an isolated Cl$_{2}$ molecule on a freestanding monolayer of hexagonal BN with a four-atom nanopore (one nitrogen atom and its three neighbors missing) whose 6 rim atoms are replaced by oxygen was studied in HSE06-D3(BJ) on r2SCAN+rVV10 geometries (remark: r2SCAN+rVV10 missed its lab check on the few such cases measured; partly strain, at r2SCAN+rVV10's lattice constant), where its energy relative to the free gas (at the transition state for passing through) equals 1.67 eV, its barrier to pass through the sheet from its physisorption well equals 1.92 eV and its barrier from its well within the opening to the highest point of its way through equals 0.38 eV.
one Ne atom on free-standing monolayer 1H-WSe2 with two Se vacancies, one in each face and as close as they can be was studied in HSE06-D3(BJ) on r2SCAN+rVV10 geometries (remark: r2SCAN+rVV10 missed its lab check on the few such cases measured; bonds of the sheet break open; new bonds form within the sheet; partly strain, at r2SCAN+rVV10's lattice constant), where its energy relative to the free gas (at the transition state for passing through) equals 4.69 eV and its barrier to pass through the sheet from its physisorption well equals 4.75 eV.
Within HSE06-D3(BJ) on r2SCAN+rVV10 geometries, one NH3 molecule on free-standing graphene with a six-atom hole (one ring) whose 6 rim atoms are replaced by N (remark: r2SCAN+rVV10 missed its lab check on the few such cases measured; partly strain, at r2SCAN+rVV10's lattice constant) is found to have an energy relative to the free gas (at the transition state for passing through) of 0.198 eV and a barrier to pass through the sheet from its physisorption well of 0.56 eV.
one He atom on free-standing graphene with a ten-atom hole (two fused rings) whose 8 rim atoms each carry one H was studied in rev-vdW-DF2 on r2SCAN+rVV10 geometries (remark: r2SCAN+rVV10 missed its lab check on the few such cases measured; partly strain, at r2SCAN+rVV10's lattice constant), where its energy relative to the free gas (at the transition state for passing through) equals 0.094 eV and its barrier to pass through the sheet from its physisorption well equals 0.116 eV.
Within RPBE-D3(0) on r2SCAN+rVV10 geometries, one Ne atom on free-standing monolayer h-BN with a six-atom hole (one ring) whose 6 rim atoms each carry one H (remark: r2SCAN+rVV10 missed its lab check on the few such cases measured; partly strain, at r2SCAN+rVV10's lattice constant) is found to have an energy relative to the free gas (at the transition state for passing through) of 0.60 eV and a barrier to pass through the sheet from its physisorption well of 0.65 eV.
Within HSE06-D3(BJ) on r2SCAN+rVV10 geometries, one Ar atom on free-standing graphene with a divacancy whose 4 rim atoms are replaced by O (remark: r2SCAN+rVV10 missed its lab check on the few such cases measured; partly strain, at r2SCAN+rVV10's lattice constant) is found to have an energy relative to the free gas (at the transition state for passing through) of 5.91 eV and a barrier to pass through the sheet from its physisorption well of 6.02 eV.
HF (one molecule) on hexagonal bilayer SiO$_{2}$ (free-standing, no defects) was studied in rev-vdW-DF2 on r2SCAN+rVV10 geometries (remark: r2SCAN+rVV10 missed its lab check on the few such cases measured; partly strain, at r2SCAN+rVV10's lattice constant), where its energy relative to the free gas (at the transition state for passing through) equals 0.051 eV, its barrier to pass through the sheet from its physisorption well equals 0.246 eV and its barrier from its well within the opening to the highest point of its way through equals 0.35 eV.
a free-standing h-BN monolayer with one N vacancy and one Ar atom on its surface (the relaxed defect's two sides differ, and one is called the upper) was studied in HSE06-D3(BJ) on r2SCAN+rVV10 geometries (remark: r2SCAN+rVV10 missed its lab check on the few such cases measured; partly strain, at r2SCAN+rVV10's lattice constant), where its energy relative to the free gas (at the transition state for passing through) equals 8.72 eV and its barrier to pass through the sheet from its physisorption well on the upper side equals 8.83 eV.
one He atom on free-standing monolayer h-BN with a triangular nine-atom hole (six B and three N) whose 9 rim atoms each carry one H was studied in HSE06-D3(BJ) on r2SCAN+rVV10 geometries (remark: r2SCAN+rVV10 missed its lab check on the few such cases measured; partly strain, at r2SCAN+rVV10's lattice constant), where its energy relative to the free gas (at the transition state for passing through) equals 0.004 eV and its barrier to pass through the sheet from its physisorption well equals 0.027 eV.
a single krypton atom on a suspended graphene membrane with one six-membered ring removed and the 6 pore-rim atoms replaced by oxygen was studied in RPBE-D3(0) on r2SCAN+rVV10 geometries (remark: r2SCAN+rVV10 missed its lab check on the few such cases measured; partly strain, at r2SCAN+rVV10's lattice constant), where its energy relative to the free gas (at the transition state for passing through) equals 1.00 eV and its barrier to pass through the sheet from its physisorption well equals 1.12 eV.
one Ne atom on free-standing graphene with a six-atom hole (one ring) whose 6 rim atoms are replaced by N was studied in HSE06-D3(BJ) on r2SCAN+rVV10 geometries (remark: r2SCAN+rVV10 missed its lab check on the few such cases measured; partly strain, at r2SCAN+rVV10's lattice constant), where its energy relative to the free gas (at the transition state for passing through) equals 0.116 eV and its barrier to pass through the sheet from its physisorption well equals 0.164 eV.
one He atom interacting with a free-standing 1H-WS$_{2}$ monolayer containing one V_S on its top face was studied in HSE06-D3(BJ) on r2SCAN+rVV10 geometries (remark: r2SCAN+rVV10 missed its lab check on the few such cases measured; partly strain, at r2SCAN+rVV10's lattice constant), where its energy relative to the free gas (at the transition state for passing through) equals 5.80 eV and its barrier to pass through the sheet from its physisorption well on the upper side equals 5.82 eV.